{"formula": "trigonal GaHfZrC", "sg": "P3m1", "xc": "MACE-MPA-0 (machine-learned potential)", "shear modulus (Hill average) [GPa]": 75.26, "Young's modulus (Hill average) [GPa]": 187.0, "elastic constant C11 [GPa]": 245.3, "elastic constant C12 [GPa]": 90.46, "elastic constant C13 [GPa]": 67.50, "elastic constant C33 [GPa]": 170.9}
{"formula": "orthorhombic SnCu2S2Se", "sg": "Cmc21", "xc": "PET-OMAD-S+D3(BJ) (machine-learned potential)", "shear modulus (Hill average) [GPa]": 22.58, "Young's modulus (Hill average) [GPa]": 61.82, "Poisson's ratio (Hill average)": 0.369, "longitudinal speed of sound in a polycrystal [km/s]": 4.471, "transverse speed of sound in a polycrystal [km/s]": 2.039, "elastic Debye temperature [K]": 252.9}
{"formula": "orthorhombic Al4NiPtAgRu", "sg": "Pmmm", "xc": "PET-OMat-S (machine-learned potential)", "shear modulus (Hill average) [GPa]": 65.53, "Young's modulus (Hill average) [GPa]": 172.8, "Poisson's ratio (Hill average)": 0.319, "longitudinal speed of sound in a polycrystal [km/s]": 5.401, "transverse speed of sound in a polycrystal [km/s]": 2.786, "elastic Debye temperature [K]": 385.1}
{"formula": "Ce4CuPt3In2", "sg": "Amm2", "xc": "PET-OMat-S (machine-learned potential)", "shear modulus (Hill average) [GPa]": 33.66, "Young's modulus (Hill average) [GPa]": 89.14, "Poisson's ratio (Hill average)": 0.324, "longitudinal speed of sound in a polycrystal [km/s]": 3.541, "transverse speed of sound in a polycrystal [km/s]": 1.806, "elastic Debye temperature [K]": 211.3}
{"formula": "triclinic Ba2Se3", "sg": "P-1", "xc": "PET-OMAD-S (machine-learned potential)", "shear modulus (Hill average) [GPa]": 13.36, "Young's modulus (Hill average) [GPa]": 35.68, "Poisson's ratio (Hill average)": 0.335, "longitudinal speed of sound in a polycrystal [km/s]": 3.244, "transverse speed of sound in a polycrystal [km/s]": 1.615, "elastic Debye temperature [K]": 167.9}
{"formula": "tetragonal In6ScCa", "sg": "P4/mmm", "xc": "PET-OMat-S (machine-learned potential)", "shear modulus (Hill average) [GPa]": 18.37, "Young's modulus (Hill average) [GPa]": 48.32, "elastic constant C11 [GPa]": 64.45, "elastic constant C12 [GPa]": 34.67, "elastic constant C13 [GPa]": 32.91, "elastic constant C33 [GPa]": 62.03}
{"formula": "CaY2GaO", "sg": "P4/mmm", "xc": "MACE-MPA-0 (machine-learned potential)", "shear modulus (Hill average) [GPa]": 47.33, "Young's modulus (Hill average) [GPa]": 116.9, "elastic constant C11 [GPa]": 142.2, "elastic constant C12 [GPa]": 52.86, "elastic constant C13 [GPa]": 39.26, "elastic constant C33 [GPa]": 119.8}
{"formula": "rhombohedral PbTaCa2O6", "sg": "R3", "xc": "MACE-MPA-0 (machine-learned potential)", "shear modulus (Hill average) [GPa]": 40.17, "Young's modulus (Hill average) [GPa]": 107.0, "elastic constant C11 [GPa]": 195.5, "elastic constant C12 [GPa]": 100.9, "elastic constant C13 [GPa]": 70.27, "elastic constant C33 [GPa]": 124.3}
{"formula": "tetragonal GaCuBr4", "sg": "I-4", "xc": "PET-MAD-S 1.6 (machine-learned potential)", "shear modulus (Hill average) [GPa]": 7.56, "Young's modulus (Hill average) [GPa]": 18.59, "elastic constant C11 [GPa]": 16.93, "elastic constant C12 [GPa]": 4.31, "elastic constant C13 [GPa]": 11.31, "elastic constant C33 [GPa]": 23.08}
{"formula": "orthorhombic PdCo3", "sg": "Imm2", "xc": "EAM (force field)", "shear modulus (Hill average) [GPa]": 56.33, "Young's modulus (Hill average) [GPa]": 152.9, "Poisson's ratio (Hill average)": 0.357, "longitudinal speed of sound in a polycrystal [km/s]": 5.120, "transverse speed of sound in a polycrystal [km/s]": 2.416, "elastic Debye temperature [K]": 351.8}
{"formula": "tetragonal Ni4FeMn3", "sg": "P4/mmm", "xc": "PET-OMat-S (machine-learned potential)", "shear modulus (Hill average) [GPa]": 55.54, "Young's modulus (Hill average) [GPa]": 147.8, "elastic constant C11 [GPa]": 213.1, "elastic constant C12 [GPa]": 68.98, "elastic constant C13 [GPa]": 148.4, "elastic constant C33 [GPa]": 199.0}
{"formula": "hexagonal Ru2Pu", "sg": "P63/mmc", "xc": "MACE-MPA-0 (machine-learned potential)", "shear modulus (Hill average) [GPa]": 24.34, "Young's modulus (Hill average) [GPa]": 69.58, "elastic constant C11 [GPa]": 202.2, "elastic constant C12 [GPa]": 150.7, "elastic constant C13 [GPa]": 140.6, "elastic constant C33 [GPa]": 209.0}
{"formula": "orthorhombic Ti6Co5", "sg": "Immm", "xc": "PET-OMat-S (machine-learned potential)", "shear modulus (Hill average) [GPa]": 48.53, "Young's modulus (Hill average) [GPa]": 131.4, "Poisson's ratio (Hill average)": 0.354, "longitudinal speed of sound in a polycrystal [km/s]": 5.827, "transverse speed of sound in a polycrystal [km/s]": 2.770, "elastic Debye temperature [K]": 385.9}
{"formula": "rhombohedral LaHI2", "sg": "R3m", "xc": "MACE-MPA-0+D3(BJ) (machine-learned potential)", "shear modulus (Hill average) [GPa]": 10.88, "Young's modulus (Hill average) [GPa]": 27.35, "elastic constant C11 [GPa]": 63.49, "elastic constant C12 [GPa]": 18.08, "elastic constant C13 [GPa]": 3.28, "elastic constant C33 [GPa]": 21.36}
{"formula": "rhombohedral Al4PtCo2", "sg": "R-3m", "xc": "MACE-MPA-0 (machine-learned potential)", "shear modulus (Hill average) [GPa]": 86.62, "Young's modulus (Hill average) [GPa]": 221.4, "elastic constant C11 [GPa]": 284.5, "elastic constant C12 [GPa]": 107.6, "elastic constant C13 [GPa]": 103.5, "elastic constant C33 [GPa]": 298.2}
{"formula": "monoclinic Sn3Cl8", "sg": "P21/c", "xc": "r²SCAN+rVV10", "shear modulus (Hill average) [GPa]": 8.63, "Young's modulus (Hill average) [GPa]": 22.30, "Poisson's ratio (Hill average)": 0.292}
{"formula": "orthorhombic Ir3Pd3PtFe", "sg": "Pmm2", "xc": "SevenNet-0 (machine-learned potential)", "shear modulus (Hill average) [GPa]": 54.66, "Young's modulus (Hill average) [GPa]": 150.6, "Poisson's ratio (Hill average)": 0.378, "longitudinal speed of sound in a polycrystal [km/s]": 4.115, "transverse speed of sound in a polycrystal [km/s]": 1.825, "elastic Debye temperature [K]": 251.4}
{"formula": "cubic NbO2", "sg": "Fm-3m", "experiment": "NbO2 (tetragonal, I41/a): shear modulus 97.19 GPa (296 K, Hill average from single-crystal constants, ultrasonic pulse), Poisson's ratio 0.318 (298 K, Hill average from single-crystal constants, ultrasonic pulse), longitudinal speed of sound 7.877 km/s (298 K, Hill average from single-crystal constants, ultrasonic pulse), transverse speed of sound 4.041 km/s (296 K, Hill average from single-crystal constants, ultrasonic pulse)", "xc": "MACE-MPA-0 (machine-learned potential)", "shear modulus (Hill average) [GPa]": 61.56, "Young's modulus (Hill average) [GPa]": 171.9, "energy relative to the I41/a structure [meV/atom]": 196.8, "Poisson's ratio (Hill average)": 0.396, "longitudinal speed of sound in a polycrystal [km/s]": 7.467, "transverse speed of sound in a polycrystal [km/s]": 3.095}
{"formula": "tetragonal PdRu2Co", "sg": "P4/mmm", "xc": "MACE-MPA-0 (machine-learned potential)", "shear modulus (Hill average) [GPa]": 123.5, "Young's modulus (Hill average) [GPa]": 319.6, "elastic constant C11 [GPa]": 442.8, "elastic constant C12 [GPa]": 142.3, "elastic constant C13 [GPa]": 201.3, "elastic constant C33 [GPa]": 351.3}
{"formula": "Cs5HF4", "sg": "C2/m", "xc": "PET-MAD-S 1.6 (machine-learned potential)", "shear modulus (Hill average) [GPa]": 11.00, "Young's modulus (Hill average) [GPa]": 28.00, "Poisson's ratio (Hill average)": 0.273, "longitudinal speed of sound in a polycrystal [km/s]": 2.825, "transverse speed of sound in a polycrystal [km/s]": 1.578, "elastic Debye temperature [K]": 172.5}
{"formula": "cubic Pt2Mg", "sg": "Fd-3m", "case": "at the lattice parameters of MgNi2", "xc": "MACE-MPA-0 (machine-learned potential)", "shear modulus (Hill average) [GPa]": 161.7, "Young's modulus (Hill average) [GPa]": 443.9, "elastic constant C11 [GPa]": 716.3, "elastic constant C12 [GPa]": 516.2, "elastic constant C44 [GPa]": 223.0, "Poisson's ratio (Hill average)": 0.373}
{"formula": "orthorhombic TaSn2FeO8", "sg": "Immm", "xc": "MACE-MPA-0 (machine-learned potential)", "remark": "not the ground state", "shear modulus (Hill average) [GPa]": 85.31, "Young's modulus (Hill average) [GPa]": 221.2, "Poisson's ratio (Hill average)": 0.296, "longitudinal speed of sound in a polycrystal [km/s]": 6.534, "transverse speed of sound in a polycrystal [km/s]": 3.516, "elastic Debye temperature [K]": 509.4}
{"formula": "orthorhombic Ni2Ti", "sg": "Immm", "xc": "SevenNet-l3i5 (machine-learned potential)", "remark": "doubtful: it relaxed to a cell whose proportions differ from the given one's by over 8%", "shear modulus (Hill average) [GPa]": 49.44, "Young's modulus (Hill average) [GPa]": 137.3, "Poisson's ratio (Hill average)": 0.388}
{"formula": "monoclinic In4AuCo2Ti4", "sg": "P2/m", "xc": "SevenNet-l3i5 (machine-learned potential)", "shear modulus (Hill average) [GPa]": 28.02, "Young's modulus (Hill average) [GPa]": 76.73, "Poisson's ratio (Hill average)": 0.369, "longitudinal speed of sound in a polycrystal [km/s]": 4.078, "transverse speed of sound in a polycrystal [km/s]": 1.856, "elastic Debye temperature [K]": 238.0}